[MACE-MPA-0 (machine-learned potential)] W3MoS4Te4 [Cm], sheet, 1 layer (remark: doubtful: it includes the strain energy of another functional's geometry): energy of formation = -0.44 eV per atom
[r²SCAN+D3(BJ)-ATM] ZrCuSn [P6_3mc], (11-20) face, 8.8 Å thick layer: surface energy = 1.70 J/m²
[LDA] CoAg2Al2 [I4mm], Ga_{Al} center (12-fold site), 1 out of 10 (remark: doubtful: it includes the strain energy of another functional's geometry): substitution energy = 0.34 eV
[r2SCAN] Rb2Li2SiO4 [P-1]: mean electron mass = 0.47 electron masses
[r²SCAN+D3(BJ)] V2Pt2SSe7 [Pm]: spin polarisation near the Fermi level = 53.98 %, largest spin moment on one atom = 1.288 μB
[r2SCAN] Sc10Ga3Bi3 [P-62m], neutral Sc_{Bi} center, supercell of 32 atoms: density of states within about 0.4 eV of the Fermi level = 0.824 states/eV per atom
[r2SCAN] TiV3Rh4 [I4/mmm]: volume = 13.8 Å³ per atom
[PET-OMAD-S (machine-learned potential)] GaAl3N3As [P3m1], (11-20) face, 4.9 Å thick layer: surface energy = 1.08 J/m²